DFT results

Compound  System  Theory  Remark  Result
W-site Pt in amorphous W2N  mean of the per-site values  PBEsol on r2SCAN geometries  not checked against measurements; a learned potential made the glass; some hops differ from the host atom's; sites were chosen for an easy hop of the host's atom  defect-pair binding energy with a neighbouring V_W (positive: attractive, negative: repulsive) 0.09 eV
W-site Rh in amorphous W36Si14N50  mean of the per-site values  RPBE on r2SCAN geometries  not checked against measurements; a learned potential made the glass; some hops differ from the host atom's; only 2 sites gave a value; sites were chosen for an easy hop of the host's atom  defect-pair binding energy with a neighbouring V_W (positive: attractive, negative: repulsive) 0.14 eV
Ag on W's site in amorphous W2C  mean over sites  PBEsol on r2SCAN geometries  not checked against measurements; a learned potential made the glass; only 1 site gave a value; sites were chosen for an easy hop of the host's atom  defect-pair binding energy with a neighbouring V_W (positive: attractive, negative: repulsive) -0.68 eV; migration barrier into a neighboring W vacancy 0.66 eV; ΔQ relative to W self-diffusion (ΔEm − Eb, vacancy mechanism, Eb > 0 for attraction) 0.39 eV
Rh on W's site in amorphous WSi2  mean over sites  PBEsol on r2SCAN geometries  not checked against measurements; a learned potential made the glass; sites were chosen for an easy hop of the host's atom  defect-pair binding energy with a neighbouring V_W (positive: attractive, negative: repulsive) 0.32 eV; migration barrier into a neighboring W vacancy 1.76 eV; ΔQ relative to W self-diffusion (ΔEm − Eb, vacancy mechanism, Eb > 0 for attraction) -0.90 eV
W-site Ir in amorphous Ru46W28N26  mean of the per-site values  RPBE on r2SCAN geometries  not checked against measurements; a learned potential made the glass; only 2 sites gave a value; sites were chosen for an easy hop of the host's atom  defect-pair binding energy with a neighbouring V_W (positive: attractive, negative: repulsive) -0.09 eV
W-site Hf in amorphous W2N  mean of the per-site values  r2SCAN  not checked against measurements; a learned potential made the glass; sites were chosen for an easy hop of the host's atom  defect-pair binding energy with a neighbouring V_W (positive: attractive, negative: repulsive) 0.34 eV; ΔQ relative to W self-diffusion (ΔEm − Eb, vacancy mechanism, Eb > 0 for attraction) -1.38 eV
W-site Rh in amorphous WN  mean of the per-site values  r2SCAN  not checked against measurements; a learned potential made the glass; some hops differ from the host atom's; sites were chosen for an easy hop of the host's atom  defect-pair binding energy with a neighbouring V_W (positive: attractive, negative: repulsive) -0.28 eV
W-site Ru in amorphous WN  mean of the per-site values  PBEsol on r2SCAN geometries  not checked against measurements; a learned potential made the glass; some hops differ from the host atom's; sites were chosen for an easy hop of the host's atom  defect-pair binding energy with a neighbouring V_W (positive: attractive, negative: repulsive) -0.09 eV; ΔQ relative to W self-diffusion (ΔEm − Eb, vacancy mechanism, Eb > 0 for attraction) -0.34 eV
W-site P in amorphous WN  mean of the per-site values  RPBE on r2SCAN geometries  not checked against measurements; a learned potential made the glass; some hops don't start from their lowest state; only 2 sites gave a value; sites were chosen for an easy hop of the host's atom  defect-pair binding energy with a neighbouring V_W (positive: attractive, negative: repulsive) -0.02 eV; ΔQ relative to W self-diffusion (ΔEm − Eb, vacancy mechanism, Eb > 0 for attraction) -0.91 eV
W-site K in amorphous W2N  mean of the per-site values  PBEsol on r2SCAN geometries  not checked against measurements; a learned potential made the glass; only 1 site gave a value; sites were chosen for an easy hop of the host's atom  defect-pair binding energy with a neighbouring V_W (positive: attractive, negative: repulsive) 1.60 eV
Ti on W's site in amorphous W2C  mean over sites  RPBE on r2SCAN geometries  not checked against measurements; a learned potential made the glass; sites were chosen for an easy hop of the host's atom  defect-pair binding energy with a neighbouring V_W (positive: attractive, negative: repulsive) -0.04 eV; migration barrier into a neighboring W vacancy 0.54 eV; ΔQ relative to W self-diffusion (ΔEm − Eb, vacancy mechanism, Eb > 0 for attraction) -0.37 eV
W-site Ir in amorphous WN  mean of the per-site values  PBEsol on r2SCAN geometries  not checked against measurements; a learned potential made the glass; some hops differ from the host atom's; only 2 sites gave a value; sites were chosen for an easy hop of the host's atom  defect-pair binding energy with a neighbouring V_W (positive: attractive, negative: repulsive) 0.42 eV; ΔQ relative to W self-diffusion (ΔEm − Eb, vacancy mechanism, Eb > 0 for attraction) -0.38 eV
W-site Mg in amorphous W2N  mean of the per-site values  PBEsol on r2SCAN geometries  not checked against measurements; a learned potential made the glass; only 2 sites gave a value; sites were chosen for an easy hop of the host's atom  defect-pair binding energy with a neighbouring V_W (positive: attractive, negative: repulsive) 0.08 eV; migration barrier into a neighboring W vacancy 0.64 eV; ΔQ relative to W self-diffusion (ΔEm − Eb, vacancy mechanism, Eb > 0 for attraction) -1.65 eV
W-site Mo in amorphous W2C  mean of the per-site values  RPBE on r2SCAN geometries  not checked against measurements; a learned potential made the glass; sites were chosen for an easy hop of the host's atom  defect-pair binding energy with a neighbouring V_W (positive: attractive, negative: repulsive) 0.01 eV; migration barrier into a neighboring W vacancy 0.73 eV; ΔQ relative to W self-diffusion (ΔEm − Eb, vacancy mechanism, Eb > 0 for attraction) -0.09 eV
W-site K in amorphous WN  mean of the per-site values  RPBE on r2SCAN geometries  not checked against measurements; a learned potential made the glass; only 2 sites gave a value; sites were chosen for an easy hop of the host's atom  defect-pair binding energy with a neighbouring V_W (positive: attractive, negative: repulsive) 0.17 eV
W-site La in amorphous WN  mean of the per-site values  r2SCAN  not checked against measurements; a learned potential made the glass; only 2 sites gave a value; sites were chosen for an easy hop of the host's atom  defect-pair binding energy with a neighbouring V_W (positive: attractive, negative: repulsive) 0.25 eV
W-site P in amorphous W2N  mean of the per-site values  RPBE on r2SCAN geometries  not checked against measurements; a learned potential made the glass; some hops differ from the host atom's; sites were chosen for an easy hop of the host's atom  defect-pair binding energy with a neighbouring V_W (positive: attractive, negative: repulsive) 0.41 eV
Si on W's site in amorphous W2N  mean over sites  r2SCAN  not checked against measurements; a learned potential made the glass; some hops differ from the host atom's; sites were chosen for an easy hop of the host's atom  defect-pair binding energy with a neighbouring V_W (positive: attractive, negative: repulsive) -0.04 eV
W-site Bi in amorphous WN  mean of the per-site values  RPBE on r2SCAN geometries  not checked against measurements; a learned potential made the glass; some hops differ from the host atom's; only 2 sites gave a value; sites were chosen for an easy hop of the host's atom  defect-pair binding energy with a neighbouring V_W (positive: attractive, negative: repulsive) 0.87 eV
W-site Rh in amorphous W2N  mean of the per-site values  r2SCAN  not checked against measurements; a learned potential made the glass; sites were chosen for an easy hop of the host's atom  defect-pair binding energy with a neighbouring V_W (positive: attractive, negative: repulsive) 0.04 eV; migration barrier into a neighboring W vacancy 1.53 eV; ΔQ relative to W self-diffusion (ΔEm − Eb, vacancy mechanism, Eb > 0 for attraction) -0.16 eV
W-site Si in amorphous W36Si14N50  mean of the per-site values  r2SCAN  not checked against measurements; a learned potential made the glass; the glass settled further at some sites; some hops differ from the host atom's; sites were chosen for an easy hop of the host's atom  defect-pair binding energy with a neighbouring V_W (positive: attractive, negative: repulsive) 0.59 eV